When schafarzikite-type NiSb₂O₄ is calculated with r²SCAN+U with independent particles and r²SCAN+U's gap, where absorption reaches 1 per μm (remark: 0.31 eV above the gap), the photon energy at α = 1 × 10⁴ cm⁻¹ is 2.75 eV. When Sn₂OF₅ (#12) is calculated with r²SCAN with independent particles and HSE06's gap, where absorption reaches 1 per μm (remark: by direct transitions alone, 0.62 eV above the indirect gap), the photon energy at α = 1 × 10⁴ cm⁻¹ is 3.94 eV. We ran r²SCAN+rVV10 with independent particles and HSE06's gap, where absorption reaches 1 per μm on CsAlS₂ (#15) (remark: 0.42 eV above the gap) and found that its photon energy at α = 1 × 10⁴ cm⁻¹ is 4.67 eV. We ran r²SCAN+rVV10 with independent particles and HSE06's gap, where absorption reaches 1 per μm on CuMgGaSe₃ (#8) and found that its photon energy at α = 1 × 10⁴ cm⁻¹ is 1.51 eV. When V3MoO6 (R3) (gap: own, wavelength: 589, thickness: 50) is calculated with r²SCAN with independent particles and r²SCAN's gap, where absorption reaches 1 per μm (remark: by direct transitions alone, 0.22 eV above the indirect gap), the photon energy at α = 1 × 10⁴ cm⁻¹ is 0.28 eV. When Sc3VO6 (R-3) is calculated with r²SCAN+U with independent particles and r²SCAN+U's gap, where absorption reaches 1 per μm (remark: by direct transitions alone, 0.21 eV above the indirect gap), the photon energy at α = 1 × 10⁴ cm⁻¹ is 1.60 eV. When MgCd4Te5 (I-4) is calculated with r²SCAN with independent particles and G0W0's gap, where absorption reaches 1 per μm, the photon energy at α = 1 × 10⁴ cm⁻¹ is 2.26 eV. We ran r²SCAN with independent particles and HSE06's gap, where absorption reaches 1 per μm on Y₂Hf₂O₅S₂ (#139) and found that its photon energy at α = 1 × 10⁴ cm⁻¹ is 3.78 eV. When V3O7 (C2/c) (gap: own, wavelength: 589, thickness: 200) is calculated with r²SCAN+U with independent particles and r²SCAN+U's gap, where absorption reaches 1 per μm (remark: 0.69 eV above the gap), the photon energy at α = 1 × 10⁴ cm⁻¹ is 1.54 eV. When orthorhombic InS (#58) is calculated with r²SCAN+rVV10 with independent particles and HSE06's gap, where absorption reaches 1 per μm (remark: by direct transitions alone, 0.62 eV above the indirect gap), the photon energy at α = 1 × 10⁴ cm⁻¹ is 2.42 eV. We ran an independent-particle absorption spectrum (r²SCAN, shifted to HSE06's gap) on In₆IrO₁₂ (#148) (remark: by direct transitions alone, 0.07 eV above the indirect gap) and found that its photon energy at α = 1 × 10⁴ cm⁻¹ is 1.95 eV. When Al₂MoO₆ (#136) is calculated with an independent-particle absorption spectrum (r²SCAN, shifted to G0W0's gap) (remark: 0.89 eV above the gap), the photon energy at α = 1 × 10⁴ cm⁻¹ is 3.38 eV. We ran r²SCAN+U with independent particles and r²SCAN+U's gap, where absorption reaches 1 per μm on monoclinic Gd₂Mo₃O₁₂ and found that its photon energy at α = 1 × 10⁴ cm⁻¹ is 3.79 eV. When RbMo3Cl7 (C2/c) is calculated with r²SCAN+U+rVV10 with independent particles and r²SCAN+U+rVV10's gap, where absorption reaches 1 per μm, the photon energy at α = 1 × 10⁴ cm⁻¹ is 3.17 eV. We ran r²SCAN with independent particles and HSE06's gap, where absorption reaches 1 per μm on Sr₂GaTaO₆ (#87) and found that its photon energy at α = 1 × 10⁴ cm⁻¹ is 5.89 eV. When SrSn₃Te₄ (#166) is calculated with r²SCAN+rVV10 with independent particles and HSE06's gap, where absorption reaches 1 per μm, the photon energy at α = 1 × 10⁴ cm⁻¹ is 1.02 eV. When BaTiOF₄ (#57) (gap: HSE06, wavelength: 589, thickness: 500) is calculated with r²SCAN with independent particles and HSE06's gap, where absorption reaches 1 per μm, the photon energy at α = 1 × 10⁴ cm⁻¹ is 5.25 eV. We ran r²SCAN with independent particles and HSE06's gap, where absorption reaches 1 per μm on Ba₂AgScO₄ (#123) (gap: HSE06, wavelength: 589, thickness: 500) (remark: by direct transitions alone, 0.26 eV above the indirect gap) and found that its photon energy at α = 1 × 10⁴ cm⁻¹ is 3.42 eV. When In₂O₃ (#62) is calculated with r²SCAN+rVV10 with independent particles and HSE06's gap, where absorption reaches 1 per μm (remark: by direct transitions alone, 0.33 eV above the indirect gap), the photon energy at α = 1 × 10⁴ cm⁻¹ is 2.04 eV. We ran r²SCAN with independent particles and r²SCAN+rVV10's gap, where absorption reaches 1 per μm on AuSiP (#160) (gap: own, wavelength: 589, thickness: 500) (remark: by direct transitions alone, 0.17 eV above the indirect gap) and found that its photon energy at α = 1 × 10⁴ cm⁻¹ is 1.23 eV. When Sc₂HfO₅ (#63) (gap: G0W0, wavelength: 355, thickness: 500) is calculated with r²SCAN with independent particles and G0W0's gap, where absorption reaches 1 per μm (remark: by direct transitions alone, 0.07 eV above the indirect gap), the photon energy at α = 1 × 10⁴ cm⁻¹ is 7.45 eV. We ran an independent-particle absorption spectrum (r²SCAN+rVV10, shifted to G0W0's gap) on rock-salt MgS (Fm-3m) (remark: by direct transitions alone, 0.96 eV above the indirect gap) and found that its photon energy at α = 1 × 10⁴ cm⁻¹ is 5.74 eV. When LiSiBO₄ (#82) (gap: HSE06, wavelength: 589, thickness: 500) is calculated with r²SCAN+rVV10 with independent particles and HSE06's gap, where absorption reaches 1 per μm (remark: by direct transitions alone, 0.56 eV above the indirect gap), the photon energy at α = 1 × 10⁴ cm⁻¹ is 9.21 eV. We ran r²SCAN with independent particles and HSE06's gap, where absorption reaches 1 per μm on BaGa2GeSe6 (P1) and found that its photon energy at α = 1 × 10⁴ cm⁻¹ is 2.97 eV. When Mg3ReH7 (P63/mmc) is calculated with r²SCAN with independent particles and HSE06's gap, where absorption reaches 1 per μm (remark: by direct transitions alone, 0.13 eV above the indirect gap), the photon energy at α = 1 × 10⁴ cm⁻¹ is 3.79 eV. When Fe₁₇O₁₈ (#2) is calculated with r²SCAN+U with independent particles and r²SCAN+U's gap, where absorption reaches 1 per μm, the photon energy at α = 1 × 10⁴ cm⁻¹ is 1.43 eV. We ran r²SCAN with independent particles and HSE06's gap, where absorption reaches 1 per μm on Ba₃SeO₆ (#148) (gap: HSE06, wavelength: 198, thickness: 500) (remark: 0.54 eV above the gap) and found that its photon energy at α = 1 × 10⁴ cm⁻¹ is 5.21 eV. We ran r²SCAN with independent particles and HSE06's gap, where absorption reaches 1 per μm on Li₇TaO₆ (#146) (gap: HSE06, wavelength: 589, thickness: 500) (remark: by direct transitions alone, 0.23 eV above the indirect gap) and found that its photon energy at α = 1 × 10⁴ cm⁻¹ is 6.42 eV. When Al₂AsP (#115) is calculated with r²SCAN with independent particles and HSE06's gap, where absorption reaches 1 per μm (remark: by direct transitions alone, 1.78 eV above the indirect gap), the photon energy at α = 1 × 10⁴ cm⁻¹ is 3.67 eV. When Rb₂AgRhBr₆ (#164) is calculated with r²SCAN+rVV10 with independent particles and HSE06's gap, where absorption reaches 1 per μm (remark: by direct transitions alone, 0.19 eV above the indirect gap), the photon energy at α = 1 × 10⁴ cm⁻¹ is 2.38 eV. We ran r²SCAN+rVV10 with independent particles and HSE06's gap, where absorption reaches 1 per μm on Li₂BaTe₂ (#139) (remark: 0.36 eV above the gap) and found that its photon energy at α = 1 × 10⁴ cm⁻¹ is 2.40 eV. We ran r²SCAN with independent particles and HSE06's gap, where absorption reaches 1 per μm on koechlinite (Bi₂MoO₆) (gap: HSE06, wavelength: 589, thickness: 500) (remark: 0.34 eV above the gap) and found that its photon energy at α = 1 × 10⁴ cm⁻¹ is 3.64 eV.